We ran one-shot HSE06 on r2SCAN+rVV10 orbitals and geometries on a free-standing (001) film of 3 cation layers cut from polar orthorhombic (Pca21) Hf0.5Zr0.5O2 (polar axis c, Hf and Zr in alternate planes, bare) (remark: not checked against measurements; it may have no barrier to the lower form; only metastable; the k-mesh can miss a band edge) and found that its electron affinity (from the bulk band edge, polarization's positive face) is 1.24 eV and its electron affinity (from the bulk band edge, polarization's negative face) is 3.62 eV.